O-deficient site (V_O) with added H close to the a-HfO2/a-In2O3 interface, 2.0 Å from interface 1 on the amorphous HfO2 side by DFT-HSE06 (remark: one site in one model; the passivant doesn't stay bonded at the defect) -> net spin moment (charge state +3) 0.00 μB, length of the H atom's shortest bond, to O (charge state +3) 1.036 Å, intrinsic atomic orbital (IAO) charge of the H atom (charge state +3) 0.36 e